With a switching path (energies and Berry phases in r2SCAN), we obtain for MgZn4Se5 (No. 36) an ideal switching field of 35.4 MV/cm.
Calculations on MgCdSe2 (No. 115) with PBEsol, with HSE06's band energies yield a weighted electron mobility, the mobility times the density-of-states mass to the power 3/2 of 27 cm²/(V s) and an electron mobility along c, where the crystal is tetragonal, trigonal or hexagonal of 360 cm²/(V s).
With r2SCAN+rVV10, we obtain for the TaNbB (111) surface (No. 63) a work function of 4.54 eV.
Calculations on CuCd2GaTe4 (I-42m) with r²SCAN yield a density of 5.80 g/cm³, an energy above competing phases of 25 meV/atom and a cohesive energy of 2.68 eV/atom.